First-principles data

Formula, Space group, System, Theory, Result
Nb5Tl, #65, -, PBEsol, density of states within about 0.4 eV of the Fermi level 0.822 states/eV per atom; highest zone-centre vibration of the computed cell 230.1 cm⁻¹
FeNiAl2, #123, "Cu-on-Ni substitution, substituted fraction x = 1/8", r2SCAN, lattice constant a 2.883 Å; lattice constant c 5.600 Å; mean distance from the doped site to its 14 nearest neighbours 2.674 Å; change in volume per atom 0.560 %